Simulation summary

crystal, case, functional, remark, result
the reaction SiH2F2* → SiH2F* + F* on Co/Si-terminated CoSi(100), -, rev-vdW-DF2, not checked against measurements, reaction energy (each species adsorbed separately) 0.13 eV
clean W(110), "reaction CH3S* → CH3* + S* at a full inhibitor layer of methanethiol (bound by MeSH → CH3S* + ½ H2; 8.1 per nm²), lateral cell area: 1.48 nm²", RPBE//r2SCAN+rVV10, r2SCAN+rVV10 missed its lab check on layers' densities and losses; other bonds change too; the products may lie far above their lowest places, reaction energy (to the adsorbed products) 0.50 eV
bare GaN(11-20) surface, "reaction Ga(CH3)3(g) → Ga(CH3)2* + CH3* (dissociative adsorption; Ga(CH3)2 goes to the N atom and CH3 to the Ga atom) at two bonded surface atoms (bare Ga and bare N), 1.14 nm² slab cell", ωB97M-V//r2SCAN+rVV10, not checked against measurements, reaction energy (from the separated reactants to the product) -2.16 eV
reaction Rh(C2H4)2(acac)* → Rh(CH3C(O)CHC(CH2)O)(C2H4)2* + H* on Rh(111), acac: acetylacetonate, rev-vdW-DF2, this method puts whole depositions too far uphill, reaction energy (each species adsorbed separately) -0.34 eV
amorphous SiO2 with 4.1 OH/nm², "reaction Mo(cht)(CO)3 → Mo(cht)(CO)2* + CO (Mo(cht)(CO)3 = tricarbonyl(cycloheptatriene)molybdenum) at a full inhibitor layer of acetic acid (bound by AcOH + OH* → C2H3O2* + H2O; 3.4 per nm²), lateral cell area: 1.45 nm²", rev-vdW-DF2//r2SCAN+rVV10, not checked against measurements; a spectator ligand has slipped on or left its metal; one patch of a glass that a learned potential made; the separated products may be too high; the slab has a lower form, reaction energy (from the separated reactants to the separated products) 1.80 eV
amorphous HfO2 with 6.7 OH/nm², "reaction O-H* + HfCp(NMe2)3 → O-Hf(C5H5)(NMe2)2* + HNMe2 (HfCp(NMe2)3 = (cyclopentadienyl)tris(dimethylamido)hafnium) at a full inhibitor layer of (dimethylamino)trimethylsilane (bound by SiMe3(NMe2) + H* → SiC3H9* + C2H7N; 2.5 per nm²), lateral cell area: 1.19 nm²", HSE06-D3(BJ)//r2SCAN+rVV10, "not checked against measurements; a surface atom is drawn up, over an unknown barrier; one patch of a glass that a learned potential made; other bonds change too; the separated products may be too high", reaction energy (from the separated reactants to the separated products) 0.05 eV
CCNC(ads) → C2(ads) + CN(ads) on mixed-terminated (Al/Co) CoAl(110), -, RPBE//rev-vdW-DF2, not checked against measurements; the program warned about an electronic state, reaction energy (each species adsorbed separately) -0.39 eV
amorphous TiO2 with 4.1 OH/nm², "reaction O-[C3H9Si]* + HfCl4 → O-HfCl3* + [C3H9Si]Cl at a full inhibitor layer of (dimethylamino)trimethylsilane (bound by SiMe3(NMe2) + H* → SiC3H9* + C2H7N; 3.4 per nm²), lateral cell area: 1.46 nm²", HSE06-D3(BJ)//r2SCAN+rVV10, not checked against measurements; one patch of a glass that a learned potential made, reaction energy (from the separated reactants to the separated products) -0.74 eV
"loss of one H atom from adsorbed CHCHCHCH(CH)O to the Mo(111) surface, leaving CHCHCHCH(C)O* and H*", -, r2SCAN+rVV10//rev-vdW-DF2, not checked against measurements, reaction energy (each species adsorbed separately) -0.72 eV
elementary step Ir(CH2CHCH2)3* + O* → Ir(CH2CHCH2)2* + CH2CH(CH2)O* on Ir(211), -, optB88-vdW//rev-vdW-DF2, this method puts whole depositions too far uphill, reaction energy (each species adsorbed separately) -0.05 eV
Si3N4 glass, "reaction Si-N + HF → Si-F + H-N of one molecule with one Si-N bond, single typical site: bond length 1.74 Å, Si under attack with 4 N neighbors, departing N with 3 Si neighbors and angles to the bond of 109° and 130°", r2SCAN+rVV10, this method missed its lab check on reaction energies; a learned potential made the glass; the molecule splits at another bond first; the attacked bond doesn't fully break, "reaction energy (from the free gas and the empty glass, negative if favourable) 0.18 eV"
"*WBr3 → *WBr2 + *Br on t-WSi2(112) (tetragonal phase, Si-terminated)", -, rev-vdW-DF2, this method puts whole depositions too far uphill, reaction energy (each species adsorbed separately) -0.24 eV
Pt(CH2CHCH2)2 dissociation into Pt(CH2CHCH2) and CH2CHCH2 on the Si-terminated (011) surface of PtSi (lattice axes b < a < c), -, rev-vdW-DF2, this method puts whole depositions too far uphill, reaction energy (each species adsorbed separately) -0.12 eV
elementary step SiF4* → SiF3* + F* on the Si-terminated (011) surface of IrSi (axes b < a < c), -, rev-vdW-DF2, not checked against measurements, reaction energy (each species adsorbed separately) -1.31 eV
dimer-reconstructed Si(100)-(2×1) surface with each dimer atom capped by one Cl, "etch step (*Si)SiCl3 + HCl(g) → *SiH + SiCl4(g) (HCl breaking the last Si-Si back bond; once the site has reacted with 2 HCl), lateral cell area of 1.18 nm²", ωB97M-V//r2SCAN+rVV10, not checked against measurements; includes the strain of a crowded layer; other bonds change too, "reaction energy (from the separated reactants to the separated products) -1.40 eV; reaction energy (from the separated reactants to the adsorbed products, before desorption) -1.86 eV; desorption energy of the gaseous product 0.46 eV"
"(001)-(2×1) surface of Si with a Ge surface layer one atom thick, clean away from the reaction site", "reaction GeH2* → Ge* + H2(g) (elimination from an adsorbed fragment; the group's H leaves with one of its own H atoms) bridging the two atoms of one dimer (Ge and Ge), 2.36 nm² slab cell", HSE06-D3(BJ)//r2SCAN+rVV10, not checked against measurements; the surface rearranged as it relaxed, "reaction energy (to the separated products) 0.68 eV; reaction energy (to the adsorbed products, before desorption) 0.57 eV; desorption energy of the gaseous product 0.11 eV"